First-principles data

Calculations on Ti on Hf's site next to a vacancy of O in monoclinic HfO2 (P21/c) (on the O site with 4 Hf neighbours at a mean 2.20 Å, net spin 1 μB at charge -1 and 2 μB at charge -2) with r²SCAN (remark: such energies were too low in their lab check) yield a vertical defect-to-conduction-band transition energy, initial charge -2 of 0.96 eV.